{"compound": "tantalum nitride", "space_group": "P-6m2", "system": "diffusion of interstitial iodine, at rest I takes a site of N and pushes that atom out, at the highest saddle for diffusion in three dimensions, I next to 2 N and 3 Ta, host N displaced off the lattice sites", "method": "DFT-r2SCAN", "smallest ħω of the three localized I modes in a rigid host lattice [meV]": 34, "I vibrational energy ħω (middle of three modes, frozen host lattice) [meV]": 36, "energy of the highest of the three local vibrational modes of I in a frozen host lattice [meV]": 42}
{"compound": "IrAl", "space_group": "Pm-3m", "system": "V_Al–I complex, I next to 8 Ir and 6 Al", "method": "DFT-r2SCAN", "remark": "the real crystal is probably full of vacancies, unlike this ideal one", "smallest ħω of the three localized I modes in a rigid host lattice [meV]": 16, "I vibrational energy ħω (middle of three modes, frozen host lattice) [meV]": 16, "energy of the highest of the three local vibrational modes of I in a frozen host lattice [meV]": 21}